Zn₃SbTe₂ (P3m1, no. 156) | r2SCAN+rVV10, from the Fermi surface | mean plasma energy ħω_p 2.83 eV
CuAu₂Zn₃ (P3̄m1, no. 164) | r2SCAN, from the Fermi surface | mean plasma energy ħω_p 8.78 eV
NbS2 (C2/m) | r2SCAN+rVV10, from the Fermi surface | mean plasma energy ħω_p 2.33 eV
Sc₃Zr₂ (Cmcm, no. 63) | r2SCAN+rVV10, from the Fermi surface | mean plasma energy ħω_p 2.52 eV
Y₆Bi₅Te₇ (C222, no. 21) | r2SCAN+rVV10, from the Fermi surface | mean plasma energy ħω_p 4.39 eV
HfTiC₂ (R3̄m, no. 166) | r2SCAN, from the Fermi surface | mean plasma energy ħω_p 3.79 eV
Ti₄Pd₅Sb₅ (I4̄, no. 82) | r2SCAN, from the Fermi surface | mean plasma energy ħω_p 1.32 eV
filled skutterudite PrOs₄P₁₂ | r2SCAN, from the Fermi surface | mean plasma energy ħω_p 1.69 eV
Cu₄Si (I4/m, no. 87) | r2SCAN, from the Fermi surface | mean plasma energy ħω_p 7.39 eV
NdNiGe₂ (Cmcm, no. 63) | r2SCAN, from the Fermi surface | mean plasma energy ħω_p 4.38 eV
Sr4TiTa3O12 (P4/mmm) | r2SCAN, from the Fermi surface | mean plasma energy ħω_p 4.15 eV
Au5CdSi (P4/mmm) | r2SCAN, from the Fermi surface | mean plasma energy ħω_p 7.23 eV